{"compound": "CuAl2-type Ta2Ni", "method": "AM05", "electronic density of states near the Fermi level (within about 0.2 eV) [states/eV per atom]": 0.953}
{"compound": "CdB4Ge", "space_group": "Pmmm", "method": "PET-MAD-S 1.6 (machine-learned potential)", "ΔEf [eV/atom]": 0.55}
{"compound": "GeSi3", "space_group": "P-6m2", "method": "PET-OMAD-S (machine-learned potential)", "cell volume per atom [A^3/atom]": 20.6}
{"compound": "HfTi3N4", "space_group": "Cmmm", "method": "r2SCAN", "electronic density of states near the Fermi level (within about 0.2 eV) [states/eV per atom]": 0.409}
{"compound": "W3MoSe8", "space_group": "P-6m2", "method": "r2SCAN+rVV10", "computed Eg [eV]": 1.04}
{"compound": "Ni4SiGe3", "space_group": "Pm", "system": "(001) biaxial strain, ε∥ = +2%, ε⊥ = 0", "method": "PBE", "average nearest-neighbour interatomic distance [Å]": 2.361, "shortest bond length from Ge to its first coordination sphere [Å]": 2.370, "maximum distance from Ge to its first-shell neighbors [Å]": 2.912}
{"compound": "Au2PbGeSe4", "space_group": "I-4", "method": "PBEsol", "ΔEf [eV/atom]": -0.08}
{"compound": "Sr4Fe2In2O9", "space_group": "Fmmm", "method": "PBE+U", "ΔEf [eV/atom]": -2.35}